r2SCAN run on Pt4TiZr2Hf [Pmm2] finished: bulk modulus K = 182 GPa
r²SCAN+rVV10 run on SOF2 [P21/c], (001) slab finished: VBM depth below vacuum = 8.34 eV
r2SCAN run on CuLiS [F-43m] finished: shear modulus G = 45 GPa, elastic modulus (E) = 111 GPa
r2SCAN run on GaInCdGeN4 [P1] finished: shear modulus G = 75 GPa, elastic modulus (E) = 195 GPa
the Bethe-Salpeter equation (on r²SCAN's bands) run on W2HgSmO8 [P-1] finished: Bethe-Salpeter binding energy E_b of the first singlet exciton = 0.766 eV, E(first bright exciton) − E(S_1) = 0.000 meV, total oscillator strength of the lowest bright exciton = 1.42 per nm³, oscillator strength f of the lowest-energy bright exciton, maximized over light polarization = 4.3 per nm³, energy of the lowest singlet exciton relative to the lowest triplet = 639.2 meV
r2SCAN run on MgAl3GeN5 [C2221] finished: net magnetic moment μ = 0.00 μB/atom
r2SCAN run on Na6XeO8 [P-1] finished: crystal density = 3.44 g/cm^3, cohesive energy per atom = 2.85 eV/atom
r2SCAN run on MgSi [P21/m], (013) slab finished: workfunction = 4.25 eV
an optimally tuned hybrid with spin-orbit coupling run on SrLu2O4 [Cmcm] finished: calculated energy gap = 5.63 eV
r²SCAN+rVV10 run on CsB3Se5 [P212121] finished: bulk modulus K = 14 GPa
HSE06 with spin-orbit coupling run on BiTlO2 [P2/c] finished: CB-edge spin splitting Δ_c from HSE06 = 0.000 meV, energy gap E_g from the HSE06 hybrid functional with spin–orbit interaction = 1.78 eV, spin splitting at the top of the valence band with the HSE06 hybrid functional = 0.000 meV, VBM k-linear spin-splitting strength (HSE06+SOC) = 0.00 eV Å, coefficient of the k-linear term in the conduction-band-edge spin splitting calculated with HSE06 = 0.00 eV Å, E_g^dir − E_g (HSE06+SOC) = 0.16 eV
r2SCAN run on AlGe2Si2As [P3m1] finished: mean atomic volume = 21.9 Å^3/atom
r2SCAN run on RhSrSi3 [I4mm] finished: mean atomic volume = 18.1 Å^3/atom
r2SCAN run on PdPtS2 [P42/m] finished: ΔE_f = -0.49 eV/atom
PBEsol, with HSE06's band energies run on Y2SeS2 [P-3m1], carriers: holes finished: acoustic-phonon contribution to the hole resistivity, to the nearest 5% = 0.00 %, m*_DOS,h (HSE06 bands) = 0.41 m_e
HSE06 with spin-orbit coupling where it matters run on chalcopyrite ZnSnP2 [I-42d] finished: electron effective mass m* = 0.12 m_e
isotropic Eliashberg theory in r²SCAN run on MgSc5S6 [P-3m1], spin-orbit: if heavy finished: superconducting transition temperature from isotropic Eliashberg theory = 5.6 K
self-consistent phonons (a learned potential corrected by r²SCAN, on DFT's structure as the potential relaxed it when warm) run on Ag4AsSe4I [I-4], temperature: 600 finished: lowest temperature of dynamical stability from SCPH with an r2SCAN-corrected MLIP = 0.0 K, lattice anharmonicity σ at 600 K (SCPH with an r²SCAN-corrected force field, zero-point effects omitted) = 0.50
the Boltzmann equation for a metal (on r²SCAN's electron-phonon coupling, with PBEsol's spin-orbit correction) run on PtNiMg4 [I422], spin-orbit: if heavy finished: r2SCAN electron-phonon resistivity at 300 K, SOC-corrected where applicable = 13.07 micro-ohm cm, lowest principal value of ρ_e-ph at 300 K from r2SCAN with any correction for spin-orbit interaction = 11.08 micro-ohm cm, maximum-to-minimum directional resistivity ratio from r2SCAN with any spin-orbit coupling correction = 1.84, electron MFP at 300 K (r²SCAN, incl. SOC correction if any) = 15.6 nm, electron momentum relaxation time at 300 K (Drude model) = 25.3 fs, r2SCAN resistivity of a square wire of width 8 nm at 300 K, including any spin-orbit correction = 34.8 micro-ohm cm
r2SCAN run on Ni20Ti3P6 [R3m] finished: bulk modulus K = 205 GPa
r²SCAN, from the optical spectrum run on TaCaN2 [R-3m] finished: intraband plasma frequency = 5.35 eV
r²SCAN, for the best-conducting or the mean polarisation run on VGaAgNa3O4 [R3m], wavelength: 633, thickness: 10 finished: lowest plasmon energy (best-conducting or mean polarization) = 2.45 eV
PBEsol, with the gap widened to HSE06's run on zinc-blende CdSe [F-43m], carriers: holes finished: ε_∞ (scissor-corrected to the HSE06 gap) = 6.4, static relative permittivity ε_r with the bandgap opened to match HSE06 = 10.2
Boltzmann equation in r²SCAN+U, with Mg's mass set to 58.7 run on MgNiO2 [R-3m], temperature: 300, mass of: Mg, mass: 58.7 (remark: without scattering by spins) finished: κ_ph along b (300 K, Peierls–Boltzmann equation, r²SCAN+U, mass substitution on one element) = 25.18 W/(m·K), c-axis lattice thermal conductivity at 300 K from the Boltzmann transport equation in r2SCAN+U with the atomic mass of one element modified = 26.20 W/(m·K)